compound & space group & theory & site moments (Sc) [μB] & site moments (Hf) [μB] & site moments (Zr) [μB] \\
\hline
ScHfZr$_4$Si$_4$ & P4/m & r2SCAN & 0.22 & 0.04 & 0.08 \\